Computed values

Compound, Space group, System, Method, Result
Sn3Bi2, P-3m1, "(0001) surface, 7.0 Å film", GGA-PBE, work function 3.86 eV
(010) BaScGa8 surface, "C2/m, monoclinic", 6.9 Å thick film, GGA-PBEsol, mean distance to the nearest neighbour 2.682 Å; distance between the film's outermost nuclei 4.882 Å; shortest distance between two atoms 2.535 Å
(100) Co3NiCu2 surface, "C2/m, monoclinic", 8.3 Å thick film, GGA-PBEsol, density of states within about 0.2 eV of the Fermi level 1.357 states/eV per atom; spin polarisation near the Fermi level -74.74 %; largest spin moment on one atom 1.741 μB
Mg4Zn4TeSe7, "Pm, monoclinic", -, GGA-PBE, hole mass (harmonic mean over directions) 0.509 m_e; energy of mixing from MgZnSe2 and MgZnTe2 in the P3m1 structure 21.84 meV/atom
carbon (C), -, "substitutional F impurity in a sheet, 1 out of 32", GGA-PBEsol, lattice constant a 2.459 Å; height between the outermost atoms 2.005 Å; mean distance from the doped site to its 3 nearest neighbours 2.018 Å; change in area per atom -2.216 %
(001) Ta2NbC3 surface, "I4/mmm, tetragonal", 20.0 Å thick film, GGA-PBEsol, mean distance to the nearest neighbour 2.181 Å; distance between the film's outermost nuclei 17.93 Å; shortest distance between two atoms 2.069 Å
Nb, Im-3m, "(110) surface, 7.0 Å film", r²SCAN, density of states within about 0.2 eV of the Fermi level 1.308 states/eV per atom
MgPd5P, "P4/mmm, tetragonal", "neutral antisite Mg on the Pd sublattice (12-fold site), 28-atom host supercell, chemical potentials taken from the elemental phases", GGA-PBEsol, formation energy -0.26 eV